1. Li4CoO4 (lithium cobalt oxide) (Cmcm, #63), compare: mixture: RPBE against the same mixture energy above the competing-phase mixture (RPBE) 28 meV atom⁻¹